DFT results

amorphous indium-gallium oxide (1:2 In:Ga), In atom (bonded to 5 O; 3.69 Å from the defect) at interstitial H (charge +1; as a hydroxyl; nearest metals Ga at 2.4 Å, Ga at 2.5 Å, In at 3.0 Å, Ga at 3.2 Å and Ga at 3.3 Å)
functional: LAK on r²SCAN geometries
remark: such values missed their lab check, which had only other elements; a learned potential made the glass; includes a lasting rearrangement of the glass
quadrupole coupling C_Q of ¹¹⁵In: -204 MHz

low-density a-InGaZnO₄ (ρ = 4.75 g/cm³), In atom (with a share of the trapped electrons; neighbours O at 2.12, 2.13, 2.25, 2.28 and 2.37 Å; nearest metal In at 2.80 Å; 2.38 Å from the defect) at an O vacancy with one H 3.0 Å away (charge -1; as H on metal; the missing O was bonded to 2 In and 1 Zn; the metals nearest to the vacant site are In at 1.4 Å, In at 2.4 Å, Zn at 2.6 Å, Ga at 3.1 Å and In at 3.7 Å)
functional: HSE06 on r²SCAN geometries
remark: such values missed their lab check, which had only other elements; a learned potential made the glass; metals trap two of the electrons, and in HSE06 such forms are almost never as stable as charge +1
quadrupole coupling C_Q of ¹¹⁵In: 225 MHz
field-gradient asymmetry η: 0.59